DFT results

* HfFe4Si2 (201) (Pnnm): r²SCAN work function Φ 4.37 eV
* Cr3Al2Ge (10-10) (P-3m1): r²SCAN work function Φ 4.28 eV
* Mn2Pt2AlSi (100) (P21/m): r²SCAN work function Φ 3.88 eV
* Ta2V4InSn (103) (P4/mmm): r²SCAN work function Φ 3.87 eV
* Mo5Mn6Si8 (100) (Pnma): r²SCAN work function Φ 4.81 eV
* Fe7Si (312) (Pm-3): r²SCAN work function Φ 4.05 eV
* Y2NiIr (20-1) (P21/m), treated as non-magnetic: r²SCAN work function Φ 3.05 eV
* Lu2WRu6Sn3 (Immm), (011) surface: r²SCAN work function Φ 3.58 eV
* Fe3Co4 (I4/mmm), (107) surface: r²SCAN work function Φ 4.90 eV
* NiGa (P213), (201) surface, no spin: GGA-PBEsol work function Φ 4.67 eV
* TaPtCu (001) (Pnma): r²SCAN work function Φ 5.15 eV
* CoPd5Si2 (101) (P21/m): r²SCAN work function Φ 4.57 eV
* ReB2-type MnB2 (20-21): r²SCAN work function Φ 4.40 eV; vs expt.: MnB2 (P6/mmm): work function 4.14 eV (thermionic constant term, thermionic emission)
* Heusler Co2TiSi (331): r²SCAN work function Φ 3.88 eV
* Co2CrSi (211) (Fm-3m): r²SCAN work function Φ 4.30 eV
* W4Si3 (110) (I-43d): r²SCAN work function Φ 4.55 eV
* Ti2W3Pt (110) (P4/mmm): r²SCAN work function Φ 4.60 eV
* PtHg (010) (C2/m): r²SCAN work function Φ 4.84 eV
* Fe4Be3Si (310) (I4/mcm): GGA-PBEsol work function Φ 4.51 eV
* BaSn2S2 (P-3m1), (10-11) surface: r2SCAN+rVV10 work function Φ 4.32 eV
* W4Tc (01-18) (R-3m): r²SCAN work function Φ 4.56 eV
* Zr3O (01-12) (R-3c): r²SCAN work function Φ 3.56 eV
* CoSi (012) (P21/c), treated as non-magnetic: r²SCAN work function Φ 4.98 eV; vs expt.: CoSi (P213): work function 4.87 eV (polycrystal)
* NiPd4 (01-11) (P-3m1): r²SCAN work function Φ 5.03 eV